Simulation summary

Compound; Space group; Functional; Result
orthorhombic In5Bi3; Cmmm, No. 65; r2SCAN+rVV10; "spectral width of the hyperbolic regime 0.00 eV; ⟨ε_2^inter⟩ (800–2500 nm) 85"
rhombohedral HgCdBr2; R-3m, No. 166; r2SCAN+rVV10; "electron DOS mass m_de 0.27 m₀; effective DOS N_c (T = 300 K) 3.6e+18 cm⁻³; energy offset of the second conduction band from the first 2.43 eV; m_h* 1.1 m₀; valence band DOS mass 3.8 m₀; effective density of states in the valence band at 300 K 1.9e+20 cm⁻³"
tetragonal Y5Cu4Zn; P4/mmm, No. 123; DFT (r2SCAN); "Y 4d projected DOS at the Fermi level (states/eV per Y atom) 0.75; Cu 3d projected DOS at the Fermi level (states/eV per Cu atom) 0.089; Zn 3d projected DOS at the Fermi level (states/eV per Zn atom) 0.015"
orthorhombic C8H12CoN2O4S; Pmc21, No. 26; r2SCAN+rVV10; volumetric mass density 1.95 g/cm³
rhombohedral Tl3U3SnS8; R-3m, No. 166; r2SCAN+rVV10; total magnetic moment per atom 0.47 Bohr magnetons per atom
monoclinic Sr8IrAg2; C2/m, No. 12; r2SCAN+rVV10; "nearest-neighbour spacing d(Ag–Ag) 2.86 angstrom; first-neighbor distance r(Sr–Ir) 2.87 angstrom; first-neighbor distance r(Sr–Ag) 3.18 angstrom"
rhombohedral Pd2ZrAl; R-3m, No. 166; DFT (r2SCAN); "unscreened plasma energy of the conduction electrons 5.18 eV; lowest plasmon energy 13.49 eV; α_s (opaque sample) 46 %; light transmittance τ_v of a 10 nm layer 38 %; spectral width of the hyperbolic regime 0.00 eV; ⟨ε_2^inter⟩ (800–2500 nm) 26"
Sr2Cr2O7; P-1; r2SCAN+U; calculated band gap 0.55 eV
orthorhombic V5Si; Cmmm, No. 65; DFT (r2SCAN); "average V Bader charge 0.26 e; average Si Bader charge -1.28 e"
rhombohedral Pd12Cu6Sn; R-3, No. 148; DFT (r2SCAN); "Pd 4d projected DOS at the Fermi level (states/eV per Pd atom) 0.62; Cu 3d projected DOS at the Fermi level (states/eV per Cu atom) 0.16; Sn 5s projected DOS at the Fermi level (states/eV per Sn atom) 0.074; Sn 5p projected DOS at the Fermi level (states/eV per Sn atom) 0.30"
orthorhombic Y2Ag2Al3; Cmcm, No. 63; DFT (r2SCAN); "nearest-neighbour spacing d(Al–Al) 2.51 angstrom; first-neighbor distance r(Ag–Al) 2.62 angstrom; first-neighbor distance r(Y–Al) 3.10 angstrom"
Ba2PtSi; P21/m; DFT (r2SCAN); "average Bader volume of Ba 30.4 Å^3; average Bader volume of Pt 35.5 Å^3; average Bader volume of Si 28.8 Å^3"
hexagonal Nb4AlGeC2; P-6m2, No. 187; DFT (r2SCAN); "plasma frequency ω_p 4.12 eV; Fermi velocity v_F (rms) 5.65 ×10⁵ m/s; λ × ρ_0 17.5 ×10⁻¹⁶ Ω m²; smallest intraband plasma frequency 1.87 eV; maximum plasma energy ħω_p 4.86 eV; product of resistivity and electron mean free path along the most favourable axis 12.7 ×10⁻¹⁶ Ω m²"
rhombohedral Y8As3PTe4; R-3m, No. 166; r2SCAN+rVV10; "CIE 1976 lightness 58; CIELAB a* -1; CIELAB yellow-blue coordinate b* -6; CIE 1976 a,b chroma 6"
tetragonal YPd5As; P4/mmm, No. 123; DFT (r2SCAN); "first-neighbor distance r(Pd–As) 2.52 angstrom; first-neighbor distance r(Y–Pd) 2.88 angstrom"
rhombohedral Tl4CePu3S8; R-3m, No. 166; r2SCAN+rVV10; "m(Ce) 0.98 μB; m(Pu) 4.74 μB"
AcHSe; P63/mmc; r2SCAN shifted to the HSE06 gap; "lowest photon energy with direct absorption coefficient α_dir ≥ 1 μm⁻¹ 3.82 eV; calculated blueshift of the absorption onset from the bandgap 0.55 eV; lowest photon energy with direct absorption coefficient α_dir ≥ 10 μm⁻¹ 4.06 eV; absorption coefficient at 589 nm from direct transitions 0.00 per μm; ideal solar cell efficiency η (thickness L = 0.5 μm, direct absorption) 0.6 %"
monoclinic Ba3Au4Zn7; C2/m, No. 12; DFT (r2SCAN); "nearest-neighbour spacing d(Zn–Zn) 2.48 angstrom; first-neighbor distance r(Au–Zn) 2.67 angstrom; first-neighbor distance r(Ba–Zn) 3.20 angstrom; first-neighbor distance r(Ba–Au) 3.26 angstrom"
MnScSn2Te5; Cmc21; r2SCAN+rVV10; electronic density of states N(E_F) with SO coupling 0.28 per eV per atom
tetragonal CsRb2Ca2Br7; I4/mmm, No. 139; r2SCAN+rVV10; valence-band separation E_v1 − E_v2 0.00 eV
orthorhombic CaMg4Pd; Pmma, No. 51; DFT (r2SCAN); "number of electrons in occupied 4d states per Pd atom 9.7; E_F-referenced center of mass of the occupied Pd 4d partial DOS -3.34 eV"
cubic K2NpTaO6; Fm-3m, No. 225; DFT (r2SCAN); total magnetic moment per atom 0.00 Bohr magnetons per atom
hexagonal Sc6GaSn2; P-62m, No. 189; DFT (r2SCAN); "reflectivity for light of wavelength 450 nm 44 %; reflectivity for light of wavelength 550 nm 48 %; reflectivity for light of wavelength 633 nm 55 %; reflectivity for light of wavelength 650 nm 54 %"
tetragonal OsGa3; P42/mnm, No. 136; DFT (r2SCAN); "electron DOS mass m_de 1.2 m₀; effective DOS N_c (T = 300 K) 3.5e+19 cm⁻³; energy offset of the second conduction band from the first 0.00 eV; m_h* 0.56 m₀; valence band DOS mass 1.5 m₀; effective density of states in the valence band at 300 K 4.7e+19 cm⁻³"